PBEsol gives Ga₄AsSb₃ (P4̄3m) (on the lattice of Ga4PSb3) a mean nearest-neighbour distance of 2.526 Å and a mean bond length between the As site and its 4 nearest neighbours of 2.479 Å. PBE predicts that RbCd₂AsTe (I4̄m2) (on the lattice of RbCd2AsSe) has a mean nearest-neighbour distance of 2.803 Å and a mean bond length between the Te site and its 2 nearest neighbours of 2.747 Å. r2SCAN predicts that CsBiRe₂O₈ (P3̄m1) (+3% biaxial strain in the (0001) plane, other dimensions held) has a mean nearest-neighbour distance of 1.954 Å, a shortest O–neighbor distance in the first coordination shell of 1.742 Å and a longest O–neighbour distance in the first coordination sphere of 1.794 Å. PBE gives TiSiO4 (P-421m) (on the lattice of GeSiO4) a mean nearest-neighbour distance of 1.792 Å and a mean bond length between the Ti site and its 6 nearest neighbours of 1.928 Å. PBEsol predicts that ZrNi₄As₂ (P4₂/mnm) (+2% biaxial strain in the (001) plane, other dimensions held) has a mean nearest-neighbour distance of 2.429 Å, a shortest Zr–neighbor distance in the first coordination shell of 2.854 Å and a longest Zr–neighbour distance in the first coordination sphere of 3.140 Å. PBEsol gives MgFeO₃ (R3̄) (+2% uniaxial strain along [0001], other dimensions held) a mean nearest-neighbour distance of 1.905 Å, a shortest Fe–neighbor distance in the first coordination shell of 1.877 Å and a longest Fe–neighbour distance in the first coordination sphere of 1.881 Å. PBEsol gives SrAl2TiO6 (P4/mmm) (on the lattice of SrAl2HfO6) a mean nearest-neighbour distance of 1.970 Å and a mean bond length between the Ti site and its 12 nearest neighbours of 2.482 Å. PBEsol gives In₃P₂Sb (Imm2) (+2.25% shear strain between [010] and [100]) a mean nearest-neighbour distance of 2.588 Å, a shortest P–neighbor distance in the first coordination shell of 2.551 Å and a longest P–neighbour distance in the first coordination sphere of 2.580 Å.